Calculated properties

Task: estimate the DFT-PBE result for WReO₆ [P4/mmm, #123] (at 6 GPa).
Answer: DOS near EF (about ±0.2 eV) 0.167 states/eV per atom